Computed values

With DFT (r2SCAN), we obtain for K3ThF7 in Cm a nuclear quadrupole coupling constant of ²²⁹Th of 624.5 MHz.